Au₆Ca₂Sb in P-3m1, trigonal, (10-10) surface, film thickness 5.5 Å; HISS (remark: doubtful); density of states within about 0.2 eV of the Fermi level 0.349 states/eV per atom
MnGeSe₄ in P2/m, monoclinic, free-standing 2D crystal, 2L; HSE06 hybrid DFT; density of states within about 0.2 eV of the Fermi level 0.101 states/eV per atom; spin polarisation near the Fermi level 44.83 %; largest spin moment on one atom 3.580 μB
SnIn₃Au₃ in R-3, rhombohedral, (10-11) surface, film thickness 13.1 Å; MVS (remark: doubtful); density of states within about 0.2 eV of the Fermi level 0.364 states/eV per atom
Ni₂PdSc₃ in P4/mmm, tetragonal, (110) surface, film thickness 6.7 Å; GGA-PBEsol; density of states within about 0.2 eV of the Fermi level 0.728 states/eV per atom